DFT results

With HSE06 on r2SCAN geometries, we obtain for an O atom (bonded to 2 In and 2 Zn; to 1 In, 1 Ga and 1 Zn without the defect; 3.52 Å from the defect) at interstitial H (charge -1; as a hydroxyl; nearest metals In at 2.5 Å, In at 2.5 Å, In at 2.8 Å, Zn at 2.8 Å and In at 3.0 Å) in amorphous InGaZnO4 (cooled at 270 K/ps) (remark: such values missed their lab check; a learned potential made the glass; metals trap two of the electrons, and in HSE06 such forms are almost never as stable as charge +1; the sign means little, as η is near 1) a ¹⁷O quadrupolar coupling constant C_Q of -1.73 MHz.